{"compound": "Pt2GaSb", "space_group": "#31", "method": "PBEsol", "DOS within ~0.2 eV of EF [states/eV per atom]": 0.259}
{"compound": "Pd3P2S8", "space_group": "P-3m1", "method": "r²SCAN", "theoretical minimum direct band gap [eV]": 1.804}
{"compound": "(0 0 1)-oriented rock-salt titanium(III) nitride surface", "space_group": "#225", "system": "6.3 Å film", "method": "PBE", "remark": "doubtful: it includes the strain energy of another functional's geometry", "surface energy γ [J/m2]": 1.14}
{"compound": "Co3Cu2AgSn2", "space_group": "#25", "method": "PBE", "DOS within ~0.4 eV of EF [states/eV per atom]": 0.918, "spin polarization P close to the Fermi level [%]": -46.76, "max. atomic spin moment ms [Bohr magnetons]": 1.260}
{"compound": "In3PSb2", "space_group": "#8", "system": "neutral vacant phosphorus site, 30-atom cell", "method": "PBEsol+D3", "theoretical gap between the highest occupied and lowest unoccupied levels [eV]": 0.000}
{"compound": "Hg2TeS", "space_group": "P-4m2", "method": "PBEsol", "Debye temperature derived from elastic moduli [K]": 133.1}
{"compound": "trigonal tellurium", "space_group": "#154", "system": "iodine at a substitutional site, 1 in 27", "method": "PET-OMAD-S+D3(BJ) (machine-learned potential)", "remark": "doubtful", "energy of substitution [eV]": -0.62}
{"compound": "Ti3Se4", "space_group": "#176", "method": "r²SCAN", "DOS within ~0.4 eV of EF [states/eV per atom]": 0.539}
{"compound": "L10 NiCu", "space_group": "P4/mmm", "method": "LDA", "ΔHf [eV/atom]": 0.04}
{"compound": "ordered W0.5Mo0.5Se2", "space_group": "#12", "system": "two-dimensional (2D) nanosheet, 2 layers", "method": "PBE+D3(BJ)", "average nearest-neighbor distance [Å]": 2.531, "geometric thickness (center to center of the outermost atoms) [Å]": 9.751, "mean layer spacing [Å]": 6.391}
{"compound": "(1 0 0)-oriented PtCu6 surface", "space_group": "#12", "system": "12.9 Å film", "method": "PET-OMAD-S (machine-learned potential)", "surface energy γ [J/m2]": 1.76}
{"compound": "(1 0 0)-oriented rutile-type palladium difluoride surface", "space_group": "#136", "system": "9.6 Å film", "method": "PBEsol", "surface energy γ [J/m2]": 0.47}